{"formula": "monoclinic SrNd2Ga2O7", "sg": "No. 14", "xc": "r²SCAN", "ρ [g/cm^3]": 5.60, "E_hull (compound itself excluded from the hull) [meV/atom]": 69}
{"formula": "LiAlS2", "sg": "R-3m", "xc": "r2SCAN+rVV10, without spin-orbit coupling, at 300 K", "conduction-band density of states effective mass [m_e]": 1.48, "hole density-of-states effective mass [m_e]": 4.57}
{"formula": "CsPrF4", "sg": "R-3m", "xc": "r2SCAN+rVV10", "E_f [eV/atom]": -3.93}
{"formula": "Ti5Sn2B8", "sg": "P-6m2", "xc": "r²SCAN", "net spin moment [μB/atom]": 0.00}
{"formula": "monoclinic HgZnAs2P2", "sg": "No. 14", "xc": "r²SCAN", "B0 [GPa]": 60}
{"formula": "tetragonal Zr2Ir2SnTe", "sg": "No. 115", "case": "(112) surface plane", "xc": "r²SCAN", "remark": "on (112), next to Ir and Zr", "r2SCAN dissociative adsorption energy of CH4 (adjacent fragments) [eV]": -0.83}
{"formula": "Ra2RhH6", "sg": "Fm-3m", "xc": "r²SCAN", "E_f [eV/atom]": -0.57}
{"formula": "hexagonal Cs2RbPd3In5", "sg": "No. 187", "xc": "r2SCAN+rVV10", "B0 [GPa]": 11}
{"formula": "KZnAs", "sg": "P63/mmc", "xc": "G0W0 with spin-orbit coupling", "calculated VBM–CBM gap [eV]": 1.39}
{"formula": "Zr3SiB5", "sg": "Cmcm", "xc": "r²SCAN", "volume per atom [Å³ per atom]": 11.6}
{"formula": "NbPtAl", "sg": "P-62m", "xc": "r²SCAN", "E_f [eV/atom]": -0.72}
{"formula": "tetragonal FeNi11Al4", "sg": "No. 139", "xc": "r²SCAN", "E_f [eV/atom]": -0.41}
{"formula": "monoclinic Sr2TaN3", "sg": "No. 15", "case": "(010) surface plane", "xc": "r2SCAN+rVV10", "valence band maximum below the vacuum level [eV]": 2.48}
{"formula": "GeSi11C12", "sg": "Pm", "xc": "HSE06+D3", "calculated VBM–CBM gap [eV]": 3.05}
{"formula": "triclinic Lu2Zr11C12", "sg": "No. 2", "xc": "r²SCAN", "net spin moment [μB/atom]": 0.00}
{"formula": "hollandite-type BaTi6O12", "sg": "No. 87", "case": "(310) surface plane", "xc": "r2SCAN+U", "surface formation energy [J/m²]": 0.88}